DFT results

Calculations on SrCa3Pt2Pd (space group R3m) (ordered R3m structure with 25% unlike-atom pairs) with r2SCAN+SOC (remark: doubtful: it includes the strain energy of another functional's geometry) yield an E_f of -0.76 eV/atom. Calculations on TiMn2Se6 (space group P-3m1) (under an applied pressure of 2 GPa) with rev-vdW-DF2 yield an average DOS within approximately ±0.2 eV of the Fermi level of 0.506 states/eV per atom, a spin polarization P close to the Fermi level of -31.03 % and a largest local spin magnetic moment μ_spin of 2.725 μ_B. With MACE-MPA-0 (machine-learned potential), we obtain for Mn2STe (space group I-42d) (remark: not the ground state; without LO-TO splitting) an ω_max(Γ) of 256 cm^-1. With HSE06, we obtain for Mg2NiO4 (space group Cmmm) an E_f of -2.01 eV/atom. With PET-OMat-S (machine-learned potential), we obtain for ZrRu8 (space group I4/mmm) (remark: without LO-TO splitting) an ω_max(Γ) of 222 cm^-1. With optB88-vdW, we obtain for RuPt (space group Pm-3m) an average DOS within approximately ±0.2 eV of the Fermi level of 1.506 states/eV per atom and a ⟨v_F⟩ of 3.858 10⁵ m/s. Calculations on Y6In2O (space group Fm-3m) with MACE-MPA-0 (machine-learned potential) (remark: without LO-TO splitting) yield an ω_max(Γ) of 258 cm^-1. Calculations on Hf3Fe (space group Pm-3n) with PBEsol+DMFT (remark: not the ground state) yield a largest long-lived d-shell local moment in the paramagnetic state of 1.045 μ_B, a highest instantaneous on-site magnetic moment of the d electrons of 2.150 μ_B and a quasiparticle mass renormalization of 1.411.